crystal & symmetry & functional & larger of the electron and hole Fröhlich coupling constants \\
\hline
trigonal Mg2SrAs2 & No. 164 & PBEsol's bands and phonons, by Fröhlich's formula & 0.7 \\
cubic MgI2 & No. 227 & PBEsol's bands and phonons, by Fröhlich's formula & 2.8 \\
KBaAs & P63/mmc & PBEsol's bands and phonons, by Fröhlich's formula & 1.2 \\
orthorhombic BaI2 & - & PBEsol's bands and phonons, by Fröhlich's formula & 7.8 \\
tetragonal AuRbI2 & No. 121 & PBEsol's bands and phonons, by Fröhlich's formula & 5.0 \\